DFT results

Q: What does ωB97M-V/SMD//B3LYP-D4 with no outer waters give for NbOF4(OH)²⁻ (aq) (octahedral, singlet)?
A: The intrinsic atomic orbital partial charge on niobium is 1.93 e, the average IAO charge per F ligand is -0.65 e, the sum of IAO atomic charges over the OH ligand is -0.50 e, the oxo ligand charge (IAO) is -0.81 e and the IAO charge on the most positive H is 0.388 e.

Task: estimate the ωB97M-V/SMD//B3LYP-D4 with no outer waters result for [NbO(C5H7O2)(OH)2(H2O)]⁰(aq) (distorted octahedral, singlet, ligand bound by 2 carbonyl O; ligand, in any protonation state: acetylacetonate).
Answer: intrinsic atomic orbital partial charge on niobium 1.81 e, intrinsic atomic orbital charge on the acetylacetonate ligand -0.37 e, mean IAO partial charge on the OH ligands -0.43 e, sum of IAO atomic charges over the coordinated water molecule 0.11 e, oxo ligand charge (IAO) -0.69 e and IAO charge on the most positive H 0.429 e

Q: What does ωB97M-V/SMD//B3LYP-D4 with no outer waters give for aqueous [NbF7]²⁻ (capped trigonal prismatic, singlet)?
A: The intrinsic atomic orbital partial charge on niobium is 2.18 e and the average IAO charge per F ligand is -0.60 e.

Q: What does ωB97M-V/SMD//B3LYP-D4 with no outer waters give for aqueous [NbF6]⁻ (octahedral, singlet)?
A: The intrinsic atomic orbital partial charge on niobium is 2.18 e and the average IAO charge per F ligand is -0.53 e.

Task: estimate the ωB97M-V/SMD//B3LYP-D4 with no outer waters result for aqueous [NbO(NH2OH)(OH)3(H2O)] (distorted octahedral, singlet, ligand bound by 1 O on N, protonated at amine N; ligand, in any protonation state: hydroxylamine).
Answer: intrinsic atomic orbital partial charge on niobium 1.79 e, NH2OH ligand charge (IAO) 0.25 e, oxo ligand charge (IAO) -0.73 e, sum of IAO atomic charges over the coordinated water molecule 0.10 e, mean IAO partial charge on the OH ligands -0.47 e and IAO charge on the most positive H 0.426 e

Q: What does ωB97M-V/SMD//B3LYP-D4 with no outer waters give for [NbO(C4H4O6)(OH)2]⁻ dissolved in water (distorted octahedral, singlet, ligand bound by 1 alcohol OH and 2 carboxyl O, protonated at alcohol O and coordinated alcohol O; ligand, in any protonation state: L-tartrate)?
A: The intrinsic atomic orbital partial charge on niobium is 1.80 e, the intrinsic atomic orbital charge on the L-tartrate ligand is -1.27 e, the mean IAO partial charge on the OH ligands is -0.42 e, the oxo ligand charge (IAO) is -0.69 e and the IAO charge on the most positive H is 0.428 e.